Simulation summary

Task: estimate the r2SCAN meta-GGA result for Ca2HfZrSb2 (space group P-4m2).
Answer: net spin moment 0.00 μB/atom

Q: What does GGA-PBE give for Ba₂EuAu₂ (space group P3̄m1)?
A: The net spin moment is 1.43 μB/atom.

Q: What does r2SCAN+rVV10 give for LiTh2Te3 (space group R-3m)?
A: The net spin moment is 0.00 μB/atom.

Task: estimate the rev-vdW-DF2 result for Pb₇PtI₁₆ (space group P1̄).
Answer: net spin moment 0.00 μB/atom

Task: estimate the r2SCAN+rVV10 result for Cs₂NaHoCl₆ (space group Fm3̄m) (remark: 4f moments left out).
Answer: net spin moment 0.00 μB/atom

Q: What does r2SCAN+rVV10 give for SnSb₂Te₄ (space group R3̄m)?
A: The net spin moment is 0.00 μB/atom.

Q: What does r2SCAN meta-GGA give for B2 ScRu?
A: The net spin moment is 0.00 μB/atom.

Task: estimate the HSE06+D3 result for buetschliite (K₂Ca(CO₃)₂).
Answer: net spin moment 0.00 μB/atom

Task: estimate the r2SCAN meta-GGA result for LaPt₃ (space group I4₁/amd).
Answer: net spin moment 0.00 μB/atom

Q: What does r2SCAN meta-GGA give for Ti4Sn2C3 (space group P-3m1)?
A: The net spin moment is 0.00 μB/atom.

Q: What does r2SCAN meta-GGA give for Pt₂Si (diplatinum silicide) (space group Pnma)?
A: The net spin moment is 0.00 μB/atom.

Q: What does r2SCAN meta-GGA give for BaLu3Ir4 (space group P4/mmm)?
A: The net spin moment is 0.00 μB/atom.